{"formula": "hydroxylated m-HfO2(-111) with terminal and bridging OH coverages of 2.3 and 2.3 nm⁻²", "case": "C atom (bonded to H, O and C) of intact adsorbed benzaldehyde, at a coverage of 0.76/nm²", "xc": "HSE06 ΔSCF on r2SCAN+rVV10 geometries", "remark": "not checked against measurements; less sure, as electrons probably drifted into a level that the hole pulls down", "core-level C 1s binding-energy shift (relative to C bonded to H, O and C in gaseous benzaldehyde) [eV]": 0.14}
{"formula": "the gas-phase dissociative ionization e⁻ + SiF3I → SiF3 + I⁺ + 2 e⁻", "xc": "B2GP-PLYP-D3(BJ)//ωB97X-D3(BJ)", "remark": "not checked against measurements", "thermochemical threshold at 0 K [eV]": 13.61}